crystal  system  functional  remark  result
clean (110) facet of W  MoO2Cl2 adsorbed, slab cell with a surface area of 1.13 nm²  transition-state theory on optB88-vdW//r2SCAN+rVV10  not checked against measurements; the adsorbed molecule has a nearly broken bond  Arrhenius activation energy of molecular desorption at 250 °C 4.46 eV; lg(k$_{des}$/s⁻¹), molecular desorption, T = 150 °C -35.1; lg(k$_{des}$/s⁻¹), molecular desorption, T = 250 °C -24.9; lg(k$_{des}$/s⁻¹), molecular desorption, T = 350 °C -18.0; lg(k$_{des}$/s⁻¹), molecular desorption, T = 450 °C -13.1
a-SiO$_2$ slab with 4.1 surface OH per nm²  HCOOH adsorbed, slab cell with a surface area of 1.45 nm²  transition-state theory on r2SCAN+rVV10  not checked against measurements; one patch of a glass that a learned potential made; the slab has a lower form  Arrhenius activation energy of molecular desorption at 250 °C 0.81 eV; log10 of the attempt frequency for molecular desorption in s⁻¹ at 250 °C 17.3; lg(k$_{des}$/s⁻¹), molecular desorption, T = 150 °C 7.7; lg(k$_{des}$/s⁻¹), molecular desorption, T = 250 °C 9.5; lg(k$_{des}$/s⁻¹), molecular desorption, T = 350 °C 10.8; lg(k$_{des}$/s⁻¹), molecular desorption, T = 450 °C 11.6
amorphous HfO2 with 6.7 OH per nm²  MoO2Cl2 adsorbed on a full inhibitor layer of butylphosphonic acid (bound by BuPO3H2 + OH* → PC4H10O3* + H2O; 3.3 per nm²), less one molecule per cell,, 1.19 nm² cell  transition-state theory on optB88-vdW//r2SCAN+rVV10  not checked against measurements; one patch of a glass that a learned potential made; with estimated vibrations  Arrhenius activation energy of molecular desorption at 400 °C 1.01 eV; lg(k$_{des}$/s⁻¹), molecular desorption, T = 250 °C 8.4; lg(k$_{des}$/s⁻¹), molecular desorption, T = 400 °C 10.6; lg(k$_{des}$/s⁻¹), molecular desorption, T = 550 °C 12.0
a-Al$_2$O$_3$ slab with 7.2 surface OH per nm²  bis(ethylcyclopentadienyl)ruthenium adsorbed on a full inhibitor layer of (dimethylamino)trimethylsilane (bound by SiMe3(NMe2) + H* → SiC3H9* + C2H7N; 2.7 per nm²), slab cell with a surface area of 1.11 nm²  transition-state theory on ωB97M-V//r2SCAN+rVV10  not checked against measurements; one patch of a glass that a learned potential made; the slab has a lower form; with estimated vibrations  Arrhenius activation energy of molecular desorption at 250 °C 0.76 eV; lg(k$_{des}$/s⁻¹), molecular desorption, T = 150 °C 9.1; lg(k$_{des}$/s⁻¹), molecular desorption, T = 250 °C 10.9; lg(k$_{des}$/s⁻¹), molecular desorption, T = 350 °C 12.0